DFT results

Compound, Space group, Case, experimental value, Functional, Remark, Result
SrLaAgCu, F-43m, -, -, PBEsol, -, mean atomic volume 25.5 Å³ per atom
BaAu2GaGe, F222, -, -, r2SCAN, -, mean density of states in a window of roughly ±0.4 eV centred on E_F 0.442 states/eV per atom
Fr2Ag3Cl5, C2/m, -, -, HSE06, -, theoretical VBM–CBM gap 3.65 eV
Sc3Te2Se, P-3m1, "uniaxial strain ∥ [0001]: -4.5%, transverse dimensions constant", -, HSE06, without LO-TO splitting, highest-frequency Γ mode without LO–TO splitting 261 cm⁻¹
BaPt2Cu2, I4/mmm, -, -, PBEsol, -, lowest q = 0 optical phonon frequency ν_opt (minus sign if imaginary) 46.58 cm⁻¹
Pt3Al, Pm-3m, "ε_[111] = -0.75%, uniaxial", -, r2SCAN+SOC, -, mean density of states in a window of roughly ±0.2 eV centred on E_F 0.612 states/eV per atom; mean Fermi velocity ⟨v_F⟩ 3.643 10⁵ m/s; energy relative to the unstrained structure 0.815 meV atom⁻¹; axial stress under uniaxial loading (tensile positive) -2.402 GPa
Ba3As2P4N8O6, P-1, "uniaxial strain ∥ [001]: +2.4%, transverse dimensions constant", -, r2SCAN, -, mean nearest-neighbour distance 1.758 Å; shortest center-to-vertex distance in the Ba coordination polyhedron 2.739 Å; longest Ba bond length in the first coordination shell 3.244 Å
Y2ZrP3, Fmmm, -, -, vdW-DF2, -, mean atomic volume 22.5 Å³ per atom
Hf2Zr2Se4STe3, Pm, -, -, r2SCAN+D3(BJ), -, S–neighbour distance averaged over the 3 closest atoms 2.548 Å; Se–neighbour distance averaged over the 3 closest atoms 2.683 Å
CaCdSn2P4, I-4, -, -, r2SCAN+D3(BJ)-ATM, without LO-TO splitting, highest-frequency Γ mode without LO–TO splitting 354 cm⁻¹
barium peroxide, Cmcm, "ε_[010] = -3.6%, uniaxial", "unstrained BaO2 (I4/mmm): static permittivity = 10.7 (298 K, at 2 MHz)", PBEsol, -, static dielectric constant κ 8.5
CN, Pnnm, "ε_[010] = +1%, uniaxial", -, PBEsol, -, lowest q = 0 optical phonon frequency ν_opt (minus sign if imaginary) 294.0 cm⁻¹
tellurium disulfide, P-3m1, -, -, PET-OMAD-S+D3(BJ) (machine-learned potential), doubtful: it relaxed to a cell whose proportions differ from the given one's by over 8%, mean atomic volume 21.9 Å³ per atom
Sr4GeTeI2, P2/m, -, -, PBEsol+D3(BJ), -, mean atomic volume 34.9 Å³ per atom
MgB2C2, Pnnm, shear strain of +1.8% between the [010] and [001] directions, -, LDA, -, energy relative to the unstrained structure 0.610 meV atom⁻¹; shearing stress (τ) 1.229 GPa
ScMoN3, Ama2, biaxially strained by +3% in the (100) plane, -, r2SCAN+rVV10, -, mean atomic volume 13.4 Å³ per atom
Ca2RhAuN, P4/mmm, -, -, PET-OMat-S (machine-learned potential), -, elastic constant C44 28.01 GPa; ν_H 0.275; polycrystalline longitudinal sound velocity 4.504 km/s; transverse acoustic velocity v_T in polycrystalline form 2.509 km/s; θ_D from elastic constants 309.7 K
Cd3HgS2Se2, R3m, -, -, HSE06, without LO-TO splitting, highest-frequency Γ mode without LO–TO splitting 283 cm⁻¹
Na2LiRhCl6, R3, -, -, PBEsol, -, CBM effective mass 3.93 m_0
MnHfF6, R-3, with the lattice vectors of MnTiF6, -, PBEsol, -, maximum local spin moment 4.340 μ_B
Al4NP2Sb, P-4m2, biaxially strained by +1.6% in the (110) plane, -, r2SCAN, -, lowest q = 0 optical phonon frequency ν_opt (minus sign if imaginary) 73.64 cm⁻¹
Cs2MgC2O6, R-3m, -, -, MACE-MPA-0 (machine-learned potential), -, mean atomic volume 16.6 Å³ per atom
In4AlSb5, Imm2, -, -, PBEsol, -, theoretical VBM–CBM gap 0.00 eV
Na2LaSbTe4, P2/m, -, -, DD-r2SCANH, -, theoretical VBM–CBM gap 1.52 eV
ScPt2Sn, P6_3/mmc, -, -, r2SCAN, -, formation energy -1.02 eV atom⁻¹
AgCuAl2Te4, I-4, biaxially strained by +1% in the (100) plane, -, r2SCAN+rVV10+SOC, -, "theoretical direct gap E_g,dir 1.399 eV"
PtPdNi2Si2, P4mm, -, -, PBEsol, without LO-TO splitting, highest-frequency Γ mode without LO–TO splitting 446 cm⁻¹
BiGaWO6, P312, -, -, PBEsol, -, formation energy -1.86 eV atom⁻¹
Mg3NbSbO8, R3m, -, -, LDA, doubtful: it includes the strain energy of another functional's geometry, formation energy -2.61 eV atom⁻¹
Ge2Si, I41/amd, +1% biaxial strain in the (110) plane, -, Tersoff (force field), -, mean atomic volume 22.0 Å³ per atom
KLaHgBr6, P312, under 1 GPa, -, SevenNet-0 (machine-learned potential), -, mean atomic volume 36.5 Å³ per atom
Ta7NbPt4, I4mm, -, -, r2SCAN, -, formation energy -0.47 eV atom⁻¹